Simulation summary

Within ωB97M-V//ωB97X-D3(BJ), gaseous BaCl (name: barium monochloride) is found to have a Ba 6s share of the extra electron's orbital in the relaxed anion of 87 %, a share of the extra electron's orbital in the relaxed anion that lies outside the free atoms' occupied shells of 11 % and a root-mean-square radius of the extra electron's orbital in the relaxed anion of 3.3 Å.